Simulation summary

At the PBE level, a sheet of SnGeSe4 (-2.4% biaxial strain in its plane) shows an EA of 5.4 eV.